Computed values

Formula  Space group  System  Method  Remark  Result
4H-SiC  P6<sub>3</sub>mc, No. 186  V<sub>Si</sub>-Ge<sub>Si</sub>, in the most stable geometry along its diffusion pathway  r2SCAN  a rival form or path lies close; the pair may not be bound; not checked against measurements  relaxation volume of the defect with charge -2, electron chemical potential at the VBM 6.4 Å3; V<sub>rel</sub> (q = -2, E<sub>F</sub> = CBM) 5.7 Å3
bare GaN(10-10)  -  ordered monolayer of the thiol C18H38S (R-SH → RS* + H*, R = octadecyl, H* on a surface anion), 3.04 molecules per nm², 1 per cell  rev-vdW-DF2  this kind of calculation missed its lab check; such tilts were far too large  θ<sub>tilt</sub> of the chains (vs surface normal) 57 degrees
Ni(iPr-amd)2 adsorbed on Ni/Si-terminated NiSi(111) precovered with 2.6 Si per nm²  -  1.54 nm² cell, iPr-amd: N,N'-diisopropylacetamidinate  optB88-vdW//rev-vdW-DF2  the same calculation in rev-vdW-DF2 missed its lab check on clean surfaces; the surface itself rearranges; the layer rearranges into a higher form than its reference, and a lower one may exist; it binds differently on the clean surface  change in adsorption energy relative to the clean surface (positive = weaker binding) 0.24 eV
periodic stack of TiO<sub>2</sub> and ZrO<sub>2</sub> (101) layers sharing one rutile lattice  -  P21/c phase, 2/1 cation-layer periodicity, no external stress  r²SCAN+rVV10  not checked against measurements; the rutile cell can't hold a distortion that may lower it  average Ti–ligand bond length 1.957 Å; smallest nearest-neighbor distance around Ti 1.887 Å; Ti-site ECoN 5.8; maximum titanium offset with respect to its site in the ideal structure 0.12 Å; average Zr–ligand bond length 2.086 Å; smallest nearest-neighbor distance around Zr 2.066 Å
amorphous InGaZnO_x (In/Ga/Zn molar ratio 2/2/1)  -  O atom (of a hydroxyl; neighbours Zn at 2.10 Å (which has 5 O), In at 2.23 Å (5 O), Ga at 2.30 Å (4 O); H at 0.970 Å; 0.97 Å from the defect) at interstitial H (charge -1; as a hydroxyl; nearest metals Zn at 2.5 Å, Ga at 2.5 Å, In at 2.7 Å, Ga at 2.8 Å and Ga at 2.8 Å)  r2SCAN  not checked against measurements; a learned potential made the glass; metals trap two of the electrons, and in HSE06 such forms are almost never as stable as charge +1; without the cell's charged background, about 0.2 eV higher per unit of positive charge; with the core hole its sign may differ  O 1s BE shift (initial state only) vs. mean O BE of the defect-free film 0.71 eV; defect-induced initial-state shift in the O 1s binding energy of the same atom -0.25 eV
bare Ru(0001)  -  surface Ru atom (bonded to 9 Ru, and to S of the adsorbate; level with the adsorbate-free surface's top heavy atom) beside reacted PhSH (split into C6H5S (on Ru) and H (on Ru)), coverage 0.99 per nm²  RPBE ΔSCF on r²SCAN+rVV10 geometries  its lab check passed, but had no case like this; other products may be lower  Ru 3d5/2 core-level binding energy relative to E<sub>F</sub> (calibrated against one experimental peak) 279.77 eV; E<sub>B</sub>(Ru 3d5/2) − E<sub>B</sub>(substrate Ru 3d5/2) -0.22 eV
gas-phase protolysis Pt(CH3)3Cp + CH3OH → Pt(CH3O)(CH3)2Cp + CH4  -  -  ωB97X-D3(BJ)  -  length of the newly formed Pt–O bond in the first product 1.99 Å; Mayer bond order of the new Pt-O bond in the first product 0.73; net atomic charge of Pt in the first product by Hirshfeld partitioning 0.54 e; H-C distance (new bond, second product) 1.10 Å; H-C Mayer BO (bond formed, product 2) 1.00
4-atom Nb cluster on a single sheet of h-BN  -  no reaction with the surface  r²SCAN+rVV10  this method missed its lab check  energy of the heaped or upright form less the flat-lying form 0.42 eV